Simulation summary

GaInB<sub>2</sub>N<sub>4</sub> (P3m1) by r2SCAN+rVV10 => density of electronic states g(E) within roughly 0.2 eV on either side of the Fermi level 0.553 states/eV per atom
FeAuGa<sub>2</sub> (P4/mmm) by DFT-PBEsol => density of electronic states g(E) within roughly 0.2 eV on either side of the Fermi level 0.487 states/eV per atom, avg. Fermi velocity v<sub>F</sub> 4.035 10⁵ m/s, Hill shear modulus 17.00 GPa, C<sub>11</sub> 243.8 GPa, C<sub>12</sub> 98.04 GPa, C<sub>13</sub> 134.5 GPa
TlTaSe<sub>4</sub> (P-6m2) by rev-vdW-DF2 => density of electronic states g(E) within roughly 0.2 eV on either side of the Fermi level 0.832 states/eV per atom
fluorite-type lutetium dihydride (Fm-3m), biaxial ε<sub>∥</sub> = +1%, (111) plane by DFT-PBEsol => density of electronic states g(E) within roughly 0.2 eV on either side of the Fermi level 0.194 states/eV per atom, avg. Fermi velocity v<sub>F</sub> 7.142 10⁵ m/s, total energy per atom referenced to zero strain 1.246 meV atom⁻¹, average of the two in-plane principal stresses (tension taken as positive) 2.242 GPa
cubic perovskite CaNbO<sub>3</sub> (Pm-3m) by PW91 => density of electronic states g(E) within roughly 0.2 eV on either side of the Fermi level 0.238 states/eV per atom
L12 PtCu<sub>3</sub> by optB88-vdW => density of electronic states g(E) within roughly 0.2 eV on either side of the Fermi level 0.420 states/eV per atom
AuAg<sub>2</sub>PdIn (R3m) by WC => density of electronic states g(E) within roughly 0.2 eV on either side of the Fermi level 0.311 states/eV per atom
Hf<sub>2</sub>Zr<sub>2</sub>TiN<sub>5</sub> (Immm), under biaxial strain of -3% in the (010) plane, other dimensions fixed by DFT (r2SCAN) => density of electronic states g(E) within roughly 0.2 eV on either side of the Fermi level 0.302 states/eV per atom, total energy per atom referenced to zero strain 49.30 meV atom⁻¹, average of the two in-plane principal stresses (tension taken as positive) -24.97 GPa
PtVCSn (P3m1), at 12 GPa by RPBE => density of electronic states g(E) within roughly 0.2 eV on either side of the Fermi level 0.598 states/eV per atom
Cd<sub>3</sub>BiSbAs<sub>2</sub> (P-6m2) by DFT (r2SCAN) => density of electronic states g(E) within roughly 0.2 eV on either side of the Fermi level 0.187 states/eV per atom
MoReS4, sheet, +0.8% biaxial strain in its plane by LDA+SOC (remark: doubtful: the average over energy may be far from the value at the Fermi level itself, and can even change the other way) => density of electronic states g(E) within roughly 0.2 eV on either side of the Fermi level 0.573 states/eV per atom
eta-AuSn<sub>4</sub> (Ccce) by DFT-PBE => density of electronic states g(E) within roughly 0.2 eV on either side of the Fermi level 0.440 states/eV per atom
CuSn<sub>3</sub>O<sub>4</sub> (P4mm), pressurized to 1 GPa by DFT (LDA) => density of electronic states g(E) within roughly 0.2 eV on either side of the Fermi level 0.198 states/eV per atom
Ni<sub>3</sub>Sn<sub>2</sub>Bi<sub>2</sub> (C2/m), under biaxial strain of -3% in the (010) plane, other dimensions fixed by DFT (LDA) => density of electronic states g(E) within roughly 0.2 eV on either side of the Fermi level 0.398 states/eV per atom
WHfO<sub>4</sub> (Cmmm), pressurized to 8 GPa by WC => density of electronic states g(E) within roughly 0.2 eV on either side of the Fermi level 0.671 states/eV per atom
Si<sub>5</sub>C<sub>4</sub>Sn (R3m), pressurized to 20 GPa by revTPSS => density of electronic states g(E) within roughly 0.2 eV on either side of the Fermi level 0.261 states/eV per atom